DFT results

Compound; Space group; System; Method; Remark; Result
Al(CH3)(ads) → Al(ads) + CH3(ads) on NiAl(110) with mixed Al/Ni termination; -; -; optB88-vdW//rev-vdW-DF2; the same calculation in rev-vdW-DF2 missed its lab check; energy barrier for the surface reaction from the adsorbed initial state 1.47 eV
free pair of neutral calcium and osmium atoms; -; lowest electronic state found, spin-unrestricted; scalar-relativistic r2SCAN; -; "spin-squared expectation value ⟨S²⟩ at 1.3 Å 0.00; spin-squared expectation value ⟨S²⟩ at 1.4 Å 0.00; spin-squared expectation value ⟨S²⟩ at 1.5 Å 0.00; spin-squared expectation value ⟨S²⟩ at 1.6 Å 0.00; spin-squared expectation value ⟨S²⟩ at 1.8 Å 2.03; spin-squared expectation value ⟨S²⟩ at 2 Å 2.05"
calcium- and hafnium-codoped wurtzite Al0.75Sc0.25N, with 2.08% and 2.08% of cation sites occupied, respectively; -; stress-free, one quasi-random Al34Sc12HfCaN48 cell; DFT-r2SCAN; -; "static dielectric constant perpendicular to c at fixed strain 9.31; low-frequency dielectric constant for E ∥ c, clamped cell 12.36"
free-standing (101) slab of polar orthorhombic (Pca21) HfO2 with 5 cation layers; -; polar axis c, bare; r2SCAN+rVV10; "not checked against measurements; it may have no barrier to the lower form; only metastable"; "normalised mid-film polar displacement δ/δ_bulk along the bulk displacement direction 70 %; in-plane polar displacement of cations relative to anions at the film centre (magnitude) 0.236 Å; u_cation − u_anion at the slab center, projected on the normal pointing to the positive face 0.065 Å"
CoSi2(110) (CaF2 structure) with 1 N_ads per cell; -; 120 Å² surface cell; DFT-r2SCAN; "not checked against measurements; the bare face reconstructs in this cell"; "k∥-conserving fraction of electron reflection 0.46; electron interband reflection coefficient 0.39"
isolated Zr adatom on Zr(0001); -; -; r2SCAN+rVV10; "this method missed its lab check on barriers; the slab's magnetism may be an artefact"; hopping diffusion barrier E_hop along the lowest-barrier direction 0.078 eV
Pd4Sc5Si6; Immm; r2SCAN structure, axes a < b < c; DFT-HSE06; -; specific Sharvin conductance, (111) plane 0.239 ×10¹⁵ S/m²
monoclinic zirconium dioxide; -; Fe substituting for Zr, charge +2, spin 3, about C1 symmetry, nucleus: O with 1 Fe at 1.85 Å and 2 Zr at 2.11 Å, 1.85 Å from the atom with the most spin; PBEsol on HSE06 geometries; not a gapped ground state in this method; "isotropic ¹⁷O HFCC -1.83 MHz; electron–nuclear dipolar coupling constant T for ¹⁷O (A∥ = A_iso + 2T) 2.02 MHz; electric quadrupole interaction constant eQV_zz/h of O-17 -3.52 MHz; spin density integrated over the atom's Voronoi cell 0.106 electrons"
InGaZnO4; P2/m; N on O's site, Ga and Zn ordered in rows, charge -1, on the O site with 2 Ga at 1.90 Å and 2 Zn at 1.99 to 2.34 Å, atom: Zn with 1 N at 1.93 Å and 4 O at 2.00 to 2.48 Å, 1.9 Å from the defect; HSE06 ΔSCF on r2SCAN geometries; such values missed their lab check, which had only other elements; E_B(Zn 2p) − E_B(Zn 2p, perfect crystal) -0.81 eV
amorphous In-Zn-O with In:Zn = 1:1; -; "In atom (bonded to 6 O; 3.81 Å from the defect) at an O vacancy holding one H (charge +1; as H on metal; the missing O was bonded to 3 In and 1 Zn; nearest metals In at 2.0 Å, In at 2.3 Å, In at 2.5 Å, Zn at 2.6 Å and Zn at 2.6 Å)"; LAK on r2SCAN geometries; "such values missed their lab check, which had only other elements; a learned potential made the glass"; ¹¹⁵In NMR quadrupolar coupling parameter C_Q -94 MHz
Si-N bond breaking in silicon nitride (modeled by the cluster Si(NH2)3-NH2) by an aqueous etchant of HF plus HCl; -; 3 further explicit waters, etchant at 1 mol/L, its parts already together, an alternative to the lowest path found, associative path; DLPNO-CCSD(T)/CBS//B3LYP-D4 plus ωB97M-V/SMD solvation; "this method missed its lab check; ωB97M-V's Si-N barriers are far below those from measured etch rates"; Gibbs energy of activation at 25 °C taken as the largest increase from the reactants or any preceding minimum 43.2 kJ mol⁻¹
clean tungsten (110) surface; -; "MoF6 adsorbed on a full inhibitor layer of butanethiol (bound by BuSH → C4H9* + S* + ½ H2; 2.7 per nm²), 1.48 nm² cell"; optB88-vdW//r2SCAN+rVV10; "not checked against measurements; the inhibitors move aside, over an unknown barrier"; adsorption energy for molecular (undissociated) adsorption, negative if favourable -2.07 eV
hydrogen interstitial (H_i) in a-In-Ga-Zn-O with In:Ga:Zn = 3:2:1; -; mean over sites; HISS; "a learned potential made the glass; leaves out levels buried in the valence band, so may be too shallow"; occupied Kohn-Sham level of H relative to the CBM, charge state -1 -2.74 eV
elementary step *Ti(NH)Br → *Ti(HBr)N on the N/Ti-terminated (100) surface of TiN; -; -; r2SCAN+rVV10//rev-vdW-DF2; the same calculation in rev-vdW-DF2 missed its lab check; energy barrier for the surface reaction from the adsorbed initial state 3.38 eV
As dangling bond, one As, one Ga and one In backbond, near the Al2O3/In0.5Ga0.5As(001) interface with As-terminated In0.5Ga0.5As; -; 1.4 Å into the In0.5Ga0.5As from interface 2, the lower As-terminated (001) face of In0.5Ga0.5As against Al2O3, total charge 0, reaction: As• + H2 → As-H + H; RPBE; "one path at one site in one model; the released atom ends up bonded, not free; not checked against measurements"; reaction energy at infinite separation of reactants and products 1.93 eV
amorphous In-Ga-O with In:Ga = 1:5; -; O atom (bonded to 1 In and 2 Ga at 1.82 to 2.07 Å), defect-free, quenched sample 1; r2SCAN with semicore states; "such values missed their lab check; a learned potential made the glass"; ¹⁷O C_Q 5.00 MHz
dehydrated amorphous SiO2 with strained, exposed Si sites and 1.4 free OH/nm²; -; "surface O atom (bonded to H and Si; donating an H bond to O; 0.8 Å below the adsorbate-free surface's top heavy atom) beside reacted HCOOH (split into CHO2 (on Si) and H (on O)), coverage 0.69 per nm²"; r2SCAN ΔSCF on r2SCAN+rVV10 geometries; "its lab check passed, but had no case like this; one small patch, and a learned potential made the glass; the surface is metastable, as it has a lower form; other products may be lower"; "O 1s binding energy (referenced to the vacuum level of the adsorbate-free surface, calibrated to one measured line) 538.07 eV; O 1s chemical shift referenced to the substrate's own O 1s line -0.10 eV; initial-state contribution to the O 1s core-level shift relative to the substrate peak -0.56 eV; final-state contribution to the O 1s core-level shift relative to the substrate peak 0.46 eV"
wurtzite-structure GaN with 25% of its cation sites occupied by Sc; -; (0001) film at +1% biaxial strain, one quasi-random Ga36Sc12N48 cell, single domain; DFT-PBEsol; not checked against measurements; "C11 276 GPa; C12 126 GPa; C13 111 GPa; C33 234 GPa; C44 80 GPa"
clean RuAl(110) surface; -; "surface Ru atom (bonded to 6 Al and 4 Ru, and to N of the adsorbate; 0.1 Å above the adsorbate-free surface's top heavy atom) beside reacted Sn(NMe2)4 (split into C6H18N3Sn (on Al and Ru) and C2H6N (on Al and Ru)), coverage 1.00 per nm²"; RPBE ΔSCF on r2SCAN+rVV10 geometries; "its lab check passed, but had no case like this; its calibration, in a metal, may not carry over; other products may be lower"; Ru 3d5/2 BE (vs. E_F, one-point calibration to experiment) 278.75 eV
the reaction Ni(PF3)4(g) → Ni(s) + 4 PF3(g); -; -; ωB97M(2) with measured sublimation enthalpies; the same calculation in ωB97M-V missed its lab check; ΔH_r at 298 K 3.74 eV
single Ir atom on freestanding 1T-HfSe2 monolayer with one Se vacancy in the top Se layer; -; where it lands from above; r2SCAN+rVV10; this method missed its lab check; atom height above the monolayer mid-plane 1.53 Å
H-covered InP(001)-2×2; -; "reaction Ga(C2H5)3(g) + H* → Ga(C2H5)2* + C2H6(g) (exchange with a surface group; the molecule's C atom bonds to the surface group's H atom, and the rest of the molecule stays on the surface) at a surface P atom, one H on each dimer, 1.39 nm² cell"; rev-vdW-DF2//r2SCAN+rVV10; not checked against measurements; "surface reaction barrier from the adsorbed reactant, E_act 0.86 eV; ΔE_TS with reactants at infinite separation as reference -0.25 eV; reverse activation energy from the adsorbed products 1.14 eV"
AlN(0001) with 75% of the surface Al atoms bearing NH2 and 25% bearing NH3; -; tricarbonyl(1,3-cyclohexadiene)ruthenium adsorbed, 1.00 nm² cell, gas at 10 Pa; transition-state theory on r2SCAN+rVV10; "not checked against measurements; the polar slab has an unscreened field"; log₁₀ of the equilibrium fractional surface coverage of the undissociated molecule at 250 °C, reactions excluded -8.6
gas-phase ligand exchange RhCp(CO)2 + AlH3 → RhH(CO)2 + AlH2Cp; -; -; PBE0-D3(BJ)//ωB97X-D3(BJ); "not checked against measurements; the saddle lies below the separated products; part of the path wasn't followed, so the barrier may be higher"; ΔH‡(298 K) relative to separated reactants on the singlet surface -8.7 kJ mol⁻¹
plasma-free ALD of Ru metal on Ru(0001) with 1,1'-diethylruthenocene and HCOOH; -; doses: 10 Pa for 2 s then 100 Pa for 10 s, with 5 s purges; a mean-field microkinetic model on optB88-vdW//rev-vdW-DF2 (worse than guessing on published processes); "this model missed its lab check; the model has no sink for the precursor's carbon, so any that stays limits growth; no growth of Ru, with solid C favoured; that may be false, as this functional puts deposition too far uphill"; "net number of Ru atoms deposited per unit area per cycle at 100 °C 0.00 atoms/nm²; net number of Ru atoms deposited per unit area per cycle at 200 °C 0.00 atoms/nm²; net number of Ru atoms deposited per unit area per cycle at 300 °C 0.026 atoms/nm²"
aqueous-phase Ge–Ge cleavage reaction of Ge(GeH3)2(OH)-GeH3 (a cluster model for Ge) with HF; -; 3 further explicit waters, etchant at 1 mol/L, an alternative to the lowest path found, direct path with no adduct; ωB97M-V/SMD//B3LYP-D4; "this method missed its lab check; rough, as a constrained structure stands in for a saddle; ωB97M-V's barriers for Ge and SiGe are far above those from measured etch rates"; Gibbs energy of activation at 25 °C taken as the largest increase from the reactants or any preceding minimum 136.1 kJ mol⁻¹
an isolated pair of neutral H and Nb atoms; -; lowest electronic state found, relative to the separate atoms; scalar-relativistic LDA; not checked against measurements; "interatomic potential energy U(r) at r = 0.6 Å 63.28 eV; interatomic potential energy U(r) at r = 0.7 Å 36.95 eV; interatomic potential energy U(r) at r = 0.8 Å 21.79 eV; interatomic potential energy U(r) at r = 0.9 Å 12.63 eV; interatomic potential energy U(r) at r = 1 Å 6.858 eV; interatomic potential energy U(r) at r = 1.1 Å 3.109 eV"
gaseous Cu(OH)2; -; name: dihydroxocopper; ωB97M-V//ωB97X-D3(BJ); "not checked against measurements; the double hybrid and the other functionals disagree"; "electron affinity (vertical) 2.33 eV; adiabatic electron affinity (AEA) 2.53 eV; vertical detachment energy of the anion 2.92 eV"
SiN:H (Si-rich, amorphous, H content 13 at.%, model Si52N56H16); -; reaction Si-Si + HF → Si-F + H-Si of one molecule with one Si-Si bond, at one 2.44 Å bond picked for a low product, with the attacked Si bonded to 3 N and 1 Si, and the leaving Si to 3 N and 1 Si at angles of 90°, 114° and 119° to the bond; PBE0-D3(BJ) on r2SCAN+rVV10 geometries; "barely checked against measurements; the glass is a bond-switching model; probably about 0.2 eV too low, to judge by coupled cluster on molecules; the highest of 2 saddles; a higher saddle may lie on the way"; "energy of the transition state with respect to the separated reactants (free molecule and glass) 1.50 eV; activation barrier ΔE‡ referenced to the molecule's most stable precursor state at the bond 0.61 eV"
elementary step H2O(ads) + Cl(ads) → HCl(ads) + OH(ads) on the Si-terminated (110) surface of Mo3Si; -; -; r2SCAN+rVV10//rev-vdW-DF2; the same calculation in rev-vdW-DF2 missed its lab check; transition-state energy relative to the separately adsorbed reactants 0.66 eV
reaction Ir(MeCp)(cod)* + H* → Ir(cod)* + MeCpH* on Ir(211); -; MeCpH: 1-methylcyclopentadiene, cod: 1,5-cyclooctadiene; rev-vdW-DF2; a much lower path may exist; "transition-state Ir–C bond length for the bond being broken 2.27 Å; transition-state C–H distance for the bond being formed 1.32 Å; magnitude of the imaginary vibrational wavenumber at the saddle point, slab kept rigid 505 cm⁻¹; q_Bader(ads) at the TS 0.13 e; E_ZPE(TS) − E_ZPE(IS) -0.05 eV"
4H-SiC; P63mc; N on C's site next to interstitial O, 4H polytype, charge 0, spin 1/2, on the quasi-cubic site of C, about Cs symmetry, nucleus: Si with 4 C at 1.88 to 1.89 Å, 2.71 Å from the atom with the most spin, mean of 2 alike; DFT-HSE06; this charge is never the stable one; "spin density integrated over the atom's Voronoi cell 0.045 electrons; integrated s spin density inside the atomic PAW sphere 0.003 electrons; p-orbital spin population in the atom's PAW sphere 0.001 electrons; d-orbital spin population in the atom's PAW sphere 0.009 electrons"